{"formula": "bare α-quartz SiO2(0001), closed by siloxane bridges", "case": "one impact of a neutral 25 eV Ar atom, incident along the normal, on a line that passes 1.66 Å from O at the top and 1.59 Å from O 0.2 Å below the top, slab at 0 K, at the moment of the greatest force on the projectile", "xc": "r2SCAN+rVV10 on r2SCAN geometries", "remark": "not checked against measurements; one trajectory, not a mean", "relative potential energy (reference: substrate at rest, projectile far from the surface) [eV]": 7.31}
{"formula": "amorphous Y2Si2O7", "case": "one H2 molecule, at one cell's lowest site, centred 2.52 Å from the nearest atom of the undisturbed glass, closest contact H to O 2.38 Å", "xc": "r2SCAN+rVV10", "remark": "not checked against measurements; a learned potential made the glass", "gas insertion energy E_ins (w.r.t. the free gas, negative for binding) [eV]": -0.08, "solution-energy zero-point correction ΔE_ZPE [eV]": 0.13}